Crystal  Space group  Method  Result
Al₂ZnCu₉  P4/mmm  r²SCAN  unscreened plasma energy of free electrons 8.39 eV; least unscreened plasma energy over polarisations 8.19 eV; lowest plasmon 13.05 eV; plasmonic quality −ε1/ε2 at 633 nm 4.4; sunlight absorbed by an opaque piece 20 %; daylight through a 10 nm film 55 %
CdPd₂Yb₂  P4/mbm  r²SCAN  unscreened plasma energy of free electrons 3.45 eV; lowest plasmon 11.25 eV; plasmonic quality −ε1/ε2 at 633 nm 0.46; sunlight absorbed by an opaque piece 34 %; daylight through a 10 nm film 33 %; width of hyperbolic range 0.00 eV
AlPtPdBa  R3m  r²SCAN  unscreened plasma energy of free electrons 4.41 eV; least unscreened plasma energy over polarisations 2.65 eV; lowest plasmon 23.24 eV; plasmonic quality −ε1/ε2 at 633 nm 0.45; sunlight absorbed by an opaque piece 40 %; daylight through a 10 nm film 41 %
Au₅Ba₆  Immm  r²SCAN  unscreened plasma energy of free electrons 3.21 eV; least unscreened plasma energy over polarisations 2.90 eV; lowest plasmon 8.81 eV; plasmonic quality −ε1/ε2 at 633 nm 0.47; sunlight absorbed by an opaque piece 45 %; daylight through a 10 nm film 56 %
CaY2Ag2Al7  R-3m  r²SCAN  unscreened plasma energy of free electrons 3.99 eV; least unscreened plasma energy over polarisations 3.42 eV; lowest plasmon 13.39 eV; plasmonic quality −ε1/ε2 at 633 nm 0.01; sunlight absorbed by an opaque piece 41 %; daylight through a 10 nm film 17 %
Fe2PtAu  Pmmm  r²SCAN  unscreened plasma energy of free electrons 6.35 eV; least unscreened plasma energy over polarisations 5.87 eV; plasmonic quality −ε1/ε2 at 633 nm 0.27; sunlight absorbed by an opaque piece 36 %; daylight through a 10 nm film 22 %; width of hyperbolic range 0.00 eV
Cu₂LaSb₂O₄Te₂  I4/mmm  r2SCAN+rVV10  unscreened plasma energy of free electrons 2.71 eV; least unscreened plasma energy over polarisations 0.70 eV; lowest plasmon 1.40 eV; width of clear window above plasmon 0.00 eV; sunlight absorbed by an opaque piece 66 %; daylight through a 10 nm film 61 %
Zn₂Ag₂CaSr  P3̄m1  r²SCAN  unscreened plasma energy of free electrons 5.48 eV; least unscreened plasma energy over polarisations 3.16 eV; lowest plasmon 4.35 eV; width of clear window above plasmon 0.00 eV; plasmonic quality −ε1/ε2 at 633 nm 1.3; sunlight absorbed by an opaque piece 26 %